DFT results

Compound	Space group	Method	Average volume per atom [Å3/atom]
monoclinic ordered HgS0.75Te0.25	Cm, monoclinic	r²SCAN	28.1
trigonal Sn3Se2Te4	P-3m1, trigonal	rVV10	30.4